Q: What does r²SCAN give for AgGa17Zn11 [Cm, monoclinic]?
A: The resistivity × MFP, worst axis is 18.1 ×10⁻¹⁶ Ω m².